Calculated properties

r²SCAN+rVV10 with HSE06 band edges run on rhombohedral KDyS2 (0001)/hexagonal MoTe2 (0001) heterointerface (remark: 4f levels left out) finished: valence offset (film less substrate) = 0.724 eV, conduction offset (film less substrate) = 2.68 eV
r²SCAN+rVV10 with HSE06 band edges run on hexagonal CdS (11-20)/tetragonal CuInS2 (101) heterointerface finished: valence offset (film less substrate) = -0.900 eV, conduction offset (film less substrate) = 0.103 eV [measured: the interface of CdS with CuInS2 (chalcopyrite): valence band offset = 0.6 eV (in size, XPS)]
r²SCAN+rVV10 with HSE06 band edges run on rhombohedral Sr3P2O8 (01-12)/monoclinic TaON (100) heterointerface finished: valence offset (film less substrate) = -0.276 eV, conduction offset (film less substrate) = 4.18 eV
r²SCAN+rVV10 with HSE06 band edges run on tetragonal K2MgH4 (001)/cubic Si (100) heterointerface finished: valence offset (film less substrate) = -3.58 eV, conduction offset (film less substrate) = -0.0915 eV
r²SCAN+rVV10 with HSE06 band edges run on cubic InP (110)/monoclinic HfS3 (001) heterointerface finished: valence offset (film less substrate) = 1.12 eV, conduction offset (film less substrate) = 0.568 eV
r²SCAN+rVV10 with HSE06 band edges run on rhombohedral CuCrO2 (1-102)/cubic LiAlSi (100) heterointerface finished: valence offset (film less substrate) = -1.83 eV, conduction offset (film less substrate) = 0.965 eV
r²SCAN+rVV10 with HSE06 band edges run on I4/mmm CaO2(001) on Fd-3m Si(110), fit 2 finished: valence offset (film less substrate) = -0.554 eV, conduction offset (film less substrate) = 3.44 eV
r²SCAN+rVV10 with HSE06 band edges run on C2/m Zn2V2O7(021) on Fd-3m Si(110) finished: valence offset (film less substrate) = -2.49 eV, conduction offset (film less substrate) = -0.155 eV
r²SCAN+rVV10 with HSE06 band edges run on rhombohedral CaPdF6 (01-12)/orthorhombic Ta3N5 (110) heterointerface finished: valence offset (film less substrate) = -3.67 eV, conduction offset (film less substrate) = -1.47 eV
r²SCAN+rVV10 with HSE06 band edges run on tetragonal AgAuF4 (112)/rhombohedral TlErS2 (0001) heterointerface (remark: 4f levels left out) finished: valence offset (film less substrate) = -1.98 eV, conduction offset (film less substrate) = -1.49 eV
r²SCAN+rVV10 with HSE06 band edges run on Cmcm InI(010) on Fm-3m PbSe(100) finished: valence offset (film less substrate) = -0.0827 eV, conduction offset (film less substrate) = 1.02 eV
r²SCAN+rVV10 with HSE06 band edges run on cubic CdS (110)/cubic KI (110) heterointerface finished: valence offset (film less substrate) = 0.743 eV, conduction offset (film less substrate) = -1.86 eV
r²SCAN+rVV10 with HSE06 band edges run on cubic BaTe (100)/orthorhombic Ca2Si (001) heterointerface finished: valence offset (film less substrate) = -1.93 eV, conduction offset (film less substrate) = -0.558 eV
r²SCAN+rVV10 with HSE06 band edges run on tetragonal SrTiN2 (001)/cubic ZnSe (110) heterointerface finished: valence offset (film less substrate) = 0.444 eV, conduction offset (film less substrate) = 0.0192 eV
r²SCAN+rVV10 with HSE06 band edges run on cubic Li2Te (110)/cubic CdTe (110) heterointerface finished: valence offset (film less substrate) = -0.408 eV, conduction offset (film less substrate) = 1.22 eV
r²SCAN+rVV10 with HSE06 band edges run on F-43m AgI(110) on Fd-3m Si(100), fit 2 finished: valence offset (film less substrate) = -0.879 eV, conduction offset (film less substrate) = 0.281 eV
r²SCAN+rVV10 with HSE06 band edges run on rhombohedral Tl2O (0001)/tetragonal CdAs2 (100) heterointerface finished: valence offset (film less substrate) = -0.903 eV, conduction offset (film less substrate) = -0.849 eV
r²SCAN+rVV10 with HSE06 band edges run on hexagonal ScAl3C3 (0001)/cubic Ge (111) heterointerface finished: valence offset (film less substrate) = -0.391 eV, conduction offset (film less substrate) = -0.332 eV
r²SCAN+rVV10 with HSE06 band edges run on orthorhombic PrScO3 (101)/cubic CdS (100) heterointerface, lattice match 2 (remark: 4f levels left out) finished: valence offset (film less substrate) = -0.923 eV, conduction offset (film less substrate) = 3.03 eV
r²SCAN+rVV10 with HSE06 band edges run on F-43m GaP(110) on Pm-3m SrTiO3(100), fit 4 finished: valence offset (film less substrate) = 2.68 eV, conduction offset (film less substrate) = 1.56 eV
r²SCAN+rVV10 with HSE06 band edges run on cubic NdPdBi (110)/cubic PbSe (110) heterointerface, lattice match 2 (remark: 4f levels left out) finished: valence offset (film less substrate) = 0.730 eV, conduction offset (film less substrate) = 0.632 eV
r²SCAN+rVV10 with HSE06 band edges run on cubic Ar (111)/hexagonal MoSe2 (0001) heterointerface finished: valence offset (film less substrate) = -5.61 eV, conduction offset (film less substrate) = 3.40 eV
r²SCAN+rVV10 with HSE06 band edges run on cubic Na2O (110)/orthorhombic SrBi2Ta2O9 (100) heterointerface finished: valence offset (film less substrate) = 0.325 eV, conduction offset (film less substrate) = 0.182 eV
r²SCAN+rVV10 with HSE06 band edges run on F-43m GaSb(110) on P2/c ScNbO4(110) finished: valence offset (film less substrate) = 4.16 eV, conduction offset (film less substrate) = -0.366 eV
r²SCAN+rVV10 with HSE06 band edges run on tetragonal InGaSb2 (100) [zincblende (110)]/cubic InAs (110) heterointerface finished: valence offset (film less substrate) = 0.665 eV, conduction offset (film less substrate) = 0.487 eV
r²SCAN+rVV10 with HSE06 band edges run on rhombohedral In6WO12 (12-3-1)/rhombohedral CaCO3 (21-34) heterointerface finished: valence offset (film less substrate) = 0.0434 eV, conduction offset (film less substrate) = -3.37 eV
r²SCAN+rVV10 with HSE06 band edges run on orthorhombic PdSe2 (001)/tetragonal AlInAs2 (001) [zincblende (100)] heterointerface finished: valence offset (film less substrate) = -0.187 eV, conduction offset (film less substrate) = -0.915 eV
r²SCAN+rVV10 with HSE06 band edges run on C2221 Y3TaO7(010) on Pna21 CdP2(100) finished: valence offset (film less substrate) = -2.06 eV, conduction offset (film less substrate) = 0.893 eV
r²SCAN+rVV10 with HSE06 band edges run on rhombohedral KSmS2 (10-11)/cubic Si (100) heterointerface, lattice match 4 (remark: 4f levels left out) finished: valence offset (film less substrate) = -1.85 eV, conduction offset (film less substrate) = 0.124 eV
r²SCAN+rVV10 with HSE06 band edges run on orthorhombic Rb2S3 (010)/orthorhombic Ba2ZnSb2 (011) heterointerface finished: valence offset (film less substrate) = -2.01 eV, conduction offset (film less substrate) = -0.235 eV
r²SCAN+rVV10 with HSE06 band edges run on cubic CaS (100)/orthorhombic YCuS2 (100) heterointerface finished: valence offset (film less substrate) = -0.747 eV, conduction offset (film less substrate) = -0.00323 eV
r²SCAN+rVV10 with HSE06 band edges run on tetragonal HgI2 (001)/cubic Si (100) heterointerface finished: valence offset (film less substrate) = -0.812 eV, conduction offset (film less substrate) = -0.158 eV